{"compound": "hydroxyl-terminated beta-Ga2O3 (010) surface carrying 5.8 OH/nm² at terminal sites and 5.8 OH/nm² at bridging sites", "system": "surface Ga atom (bonded to 4 O, and to 2 O of the adsorbate; 1.9 Å below the adsorbate-free surface's top heavy atom) beside the adsorbed product of the step OH* + CF3COOH → O2CCF3* + H2O, coverage 0.73 per nm²", "method": "r²SCAN on r²SCAN+rVV10 geometries", "remark": "the product may have lower forms", "Bader charge of Ga (ground state) [e]": 1.98, "Bader charge of Ga (with the core hole, counting its charge) [e]": 2.37}
{"compound": "gallium arsenide (GaAs)", "system": "gallium-site zinc next to arsenic-site silicon (Zn_Ga–Si_As), charge 0, atom: Ga with 1 Si at 2.38 Å and 3 As at 2.46 to 2.50 Å, 2.4 Å from the defect", "method": "DFT-r2SCAN", "Bader charge of Ga (ground state) [e]": 0.49, "change in the Bader charge of Ga (from the perfect crystal) [e]": -0.18}
{"compound": "nickel disilicide (NiSi2)", "space_group": "Fm-3m, #225", "system": "single additional Ga atom, having taken the site of one Si, which it pushed off", "method": "DFT-r2SCAN", "Bader charge of Ga [e]": 0.46, "magnetic moment of Ga [μB]": 0, "relaxation volume [Å³]": 19.8, "shortest Ga-Ni distance [Å]": 2.39, "shortest Ga-Si distance [Å]": 2.54}
{"compound": "gallium nitride (GaN)", "system": "nitrogen-site oxygen next to gallium-site cadmium (O_N–Cd_Ga), charge 0", "method": "DFT-r2SCAN", "Bader charge of Ga (mean over 3 atoms 2.5 Å from the defect's centre) [e]": 1.66, "Bader charge of N (mean over 3 atoms 2.7 Å from the defect's centre) [e]": -1.58, "Bader charge of N (one atom 3.0 Å from the defect's centre) [e]": -1.61, "Bader charge of N (mean over 2 atoms 3.3 Å from the defect's centre) [e]": -1.61, "Bader charge of N (mean over 2 atoms 3.7 Å from the defect's centre) [e]": -1.62, "Bader charge of N (mean over 2 atoms 4.0 Å from the defect's centre) [e]": -1.61}
{"compound": "gallium phosphide (GaP)", "system": "phosphorus vacancy next to gallium-site cadmium (V_P–Cd_Ga), charge +2, atom: Ga with 3 P at 2.29 to 2.30 Å, 2.9 Å from the defect", "method": "DFT-r2SCAN", "Bader charge of Ga (ground state) [e]": 0.74, "change in the Bader charge of Ga (from the perfect crystal) [e]": -0.06}
{"compound": "TiN", "space_group": "Fm-3m", "system": "interstitial Ga", "method": "DFT-r2SCAN", "Bader charge of Ga [e]": 1.32, "magnetic moment of Ga [μB]": 0, "relaxation volume [Å³]": 20.9, "shortest Ga-N distance [Å]": 1.87, "shortest Ga-Ti distance [Å]": 2.28}
{"compound": "zirconium nitride (ZrN)", "space_group": "Fm-3m, #225", "system": "interstitial gallium (Ga_i) diffusion", "method": "DFT-r2SCAN", "Bader charge of Ga (at the transition state) [e]": 0.45, "magnetic moment of Ga (at the transition state) [μB]": 0, "relaxation volume (at the transition state) [Å³]": 23.0, "shortest Ga-N distance (at the transition state) [Å]": 1.95, "shortest Ga-Zr distance (at the transition state) [Å]": 2.29}
{"compound": "tantalum hemicarbide (Ta2C)", "space_group": "P-3m1, #164", "system": "single additional Ga atom, having taken the site of one C, which it pushed off", "method": "DFT-r2SCAN", "Bader charge of Ga [e]": -0.83, "magnetic moment of Ga [μB]": 0, "relaxation volume [Å³]": 14.9, "shortest Ga-Ta distance [Å]": 2.37, "shortest Ga-C distance [Å]": 2.49}
{"compound": "excess Ga atom in non-crystalline NbN", "system": "relaxed from the largest voids, mean over sites", "method": "DFT-r2SCAN", "remark": "a learned potential made the glass", "Bader charge of Ga (at rest) [e]": 0.04, "Bader volume of Ga (at rest) [Å³]": 16.0, "magnetic moment of Ga (at rest) [μB]": 0, "distance from Ga to its nearest atom (at rest) [Å]": 2.11}
{"compound": "Ta4N3", "space_group": "I4/mmm, #139", "system": "gallium interstitial (Ga_i), vacancy-ordered rock-salt structure", "method": "DFT-r2SCAN", "Bader charge of Ga [e]": -1.03, "magnetic moment of Ga [μB]": 0, "relaxation volume [Å³]": 14.2, "shortest Ga-Ta distance [Å]": 2.35}
{"compound": "magnesium oxide (MgO)", "system": "magnesium-site gallium next to magnesium-site gallium (Ga_Mg–Ga_Mg), charge 0, atom: Ga with 6 O at 2.00 to 2.09 Å, part of the defect", "method": "DFT-r2SCAN", "Bader charge of Ga (ground state) [e]": 1.90}
{"compound": "CuAu-I ordered In0.5Ga0.5As", "system": "gallium-site iridium (Ir_Ga), In and Ga in alternate (001) planes (the real alloy is mostly random), charge +2, atom: Ga with 4 As at 2.46 to 2.56 Å, 4.2 Å from the defect", "method": "DFT-r2SCAN", "Bader charge of Ga (ground state) [e]": 0.66, "change in the Bader charge of Ga (from the perfect crystal) [e]": -0.02}